Simulation summary

formula, space group, case, theory, remark, result, observed
Cd₃Ga₃Te₂SeI₃, No. 157, -, rVV10, -, electron effective mass 0.09 m_e, -
HfV2O7, Pa-3, -, r2SCAN meta-GGA, -, formation energy -2.92 eV/atom, -
Mg₂SnS₃O, No. 8, +5.4% shear strain between [001] and [010], MS1, -, calculated smallest direct gap 0.872 eV, -
rhombohedral nickel subselenide, No. 155, -, BLYP, doubtful: it includes the strain energy of another functional's geometry, formation energy -0.15 eV/atom, "formation enthalpy -179.5 kJ/mol, or -0.3721 eV/atom (298.15 K, direct reaction calorimetry)"
Au₄InSn₃, No. 25, -, HSE06 hybrid DFT, -, density of states within about 0.2 eV of the Fermi level 0.249 states/eV per atom, -
SrIrRhB₂, No. 119, -, HSE12s, -, density of states within about 0.2 eV of the Fermi level 0.050 states/eV per atom; shear modulus (Hill average) 75.90 GPa; Young's modulus (Hill average) 184.5 GPa; elastic constant C11 338.8 GPa; elastic constant C12 101.3 GPa; elastic constant C13 22.55 GPa, -
RbBaAgVSe₄, No. 82, -, PET-OMat-S (machine-learned potential), -, elastic constant C11 43.63 GPa; elastic constant C12 19.83 GPa; elastic constant C13 15.66 GPa; elastic constant C33 42.40 GPa; elastic constant C44 2.82 GPa, -
Cu₅Sn, No. 5, -, r2SCAN+SOC, -, density of states within about 0.2 eV of the Fermi level 0.277 states/eV per atom, -
BaSrMgTe3, Cmcm, -, r2SCAN+D3(BJ)-ATM, -, calculated band gap 2.08 eV, -
ordered In₀.₂Ga₀.₈As₀.₈Sb₀.₂, No. 44, -, DFT (PBEsol), -, calculated band gap 0.00 eV, -
ordered AlAs₀.₈Sb₀.₂, No. 82, -0.8% uniaxial strain along [001], HSE06 hybrid DFT, -, calculated band gap 1.94 eV, -
YHBrI, No. 186, -, HSE06+D3, -, volume 24.8 Å³/atom, -